Computed values

Crystal & Space group & Functional & Remark & Formation energy [eV per atom] \\
\hline
La$_4$CoNi$_3$O$_{10}$ & P$\bar{1}$ & HSE06 hybrid DFT & - & -2.5 \\
Ba$_4$Ca$_8$Al$_3$Pb & Cm & HSE06 hybrid DFT & doubtful: it includes the strain energy of another functional's geometry & -0.2 \\
Ru$_9$Ir$_7$ & P3m1 & r2SCAN+SOC & doubtful: it includes the strain energy of another functional's geometry & 0.0 \\
Ti$_5$Pd$_3$ & P4/mmm & vdW-DF2 & doubtful: it includes the strain energy of another functional's geometry & -0.4 \\
FeCoTe₄ & P2/m, no. 10 & rVV10 & - & -0.1 \\
RuNi5Cu2 & Immm & SevenNet-l3i5 (machine-learned potential) & - & 0.1 \\
Sr$_2$Ag$_6$Sn & P$\bar{3}$m1 & vdW-DF2 & doubtful: it includes the strain energy of another functional's geometry & -0.2 \\
Hf$_6$VAs$_2$ & P$\bar{6}$2m & r2SCAN+SOC & doubtful: it includes the strain energy of another functional's geometry & -0.6 \\
MgTi$_4$N$_5$ & Immm & r2SCAN meta-GGA & - & -1.8 \\
barium stannate & R$\bar{3}$c & PBEsol+D3(BJ) & doubtful: it includes the strain energy of another functional's geometry & -2.4 \\
Nb$_8$Ir & I4/mmm & DFT (PBEsol) & - & -0.2 \\
Co$_2$Pt$_2$PdNi & P4mm & DFT (PBEsol) & - & 0.0 \\